Al2BN3 [P3m1] (at 8 GPa) was studied in HSE06@PBE, where its theoretical electronic band gap equals 5.79 eV.